DFT-LDA run on Al₄N₃P [Pm], neutral vacant Al site (VAl) (site 1 of 4), +1.5% biaxial strain in the (001) plane of the ordered structure, 32-atom supercell (remark: doubtful: the moment doesn't fit the electron count, so bands are partly filled on this k-mesh) finished: net spin magnetization integrated over the cell = 0.778 μ_B, largest single-site spin moment (m_max) = 0.102 μ_B
DFT-LDA run on ZnGeN2 [R3m], C substituting for N (next to 3 Ge and 1 Zn), 1 in 14 finished: a-axis length = 3.147 Å, unit cell dimension c = 15.68 Å, mean dopant-site bond length (CN = 4) = 1.947 Å, volume change per atom = -0.175 %
revPBE run on ordered Si₀.₅Ge₀.₂₅Sn₀.₂₅ (112̄0) surface [R3m], hydrogen-terminated film, 8.2 Å thick (remark: doubtful: it includes the strain energy of another functional's geometry) finished: excess energy per unit surface area vs. the bulk and free H₂ molecules = 0.205 J/m2
vdW-DF2 run on Ni₂B (dinickel boride) [I4/mcm] (remark: doubtful: it includes the strain energy of another functional's geometry) finished: heat of formation = -0.08 eV atom⁻¹ [lab value: formation enthalpy -63.8 kJ/mol (tetragonal, 298 K)]
DFT-LDA run on ordered Sc₀.₅In₀.₅N [R3̄m], neutral vacant In site (VIn), 28-atom simulation cell (remark: doubtful) finished: net spin magnetization integrated over the cell = 0.291 μ_B, largest single-site spin moment (m_max) = 0.051 μ_B
MEAM (force field) run on Co₃Cu₂ (001) surface [C2/m], 11.8 Å thick film finished: specific surface energy = 1.67 J/m2
DFT (PBE) run on Ga₃N₂As (100) surface [I4̄m2], 3.5 Å thick film finished: specific surface energy = 0.40 J/m2
DFT (r2SCAN) run on MoReS2Te2 [Imm2], (110) surface, 10.1 Å film finished: calculated minimum direct band gap = 0.382 eV